According to phonons at Γ and the response to a field (r2SCAN+rVV10), hawleyite (cadmium sulphide) has an ε<sub>s</sub> (AMSET input) of 8.9 and an effective PO phonon energy ħω_PO of 37 meV. According to phonons at Γ and the response to a field (r2SCAN), hexagonal Bi<sub>2</sub>Ge<sub>3</sub>O<sub>9</sub> [P6<sub>3</sub>/m] has an ε<sub>s</sub> (AMSET input) of 10.8 and an effective PO phonon energy ħω_PO of 49 meV. According to phonons at Γ and the response to a field (r2SCAN), monoclinic Cu<sub>2</sub>MgSiTeSe<sub>3</sub> [Cm] has an ε<sub>s</sub> (AMSET input) of 9.8 and an effective PO phonon energy ħω_PO of 34 meV. At the phonons at Γ and the response to a field (r2SCAN+rVV10) level, AgBe2AlTe4 [I-42m] shows an ε<sub>s</sub> (AMSET input) of 9.2 and an effective PO phonon energy ħω_PO of 45 meV. At the phonons at Γ and the response to a field (r2SCAN) level, orthorhombic CaZn<sub>2</sub>O<sub>3</sub> [Cmc2<sub>1</sub>] shows an ε<sub>s</sub> (AMSET input) of 8.8 and an effective PO phonon energy ħω_PO of 68 meV. According to phonons at Γ and the response to a field (r2SCAN), ZnAg2GeS4 [#7] (temperature: 600, bands: hse06, carriers: electrons, doping: 19) has an ε<sub>s</sub> (AMSET input) of 9.0 and an effective PO phonon energy ħω_PO of 32 meV. At the phonons at Γ and the response to a field (r2SCAN+rVV10) level, cubic antiperovskite Mg<sub>3</sub>SbN shows an ε<sub>s</sub> (AMSET input) of 24.4 and an effective PO phonon energy ħω_PO of 43 meV. According to phonons at Γ and the response to a field (r2SCAN+rVV10), cubic ordered Mg<sub>0.75</sub>Zn<sub>0.25</sub>Te [P-43m] (temperature: 900, bands: hse06, carriers: holes, doping: 19) has an ε<sub>s</sub> (AMSET input) of 8.0 and an effective PO phonon energy ħω_PO of 32 meV.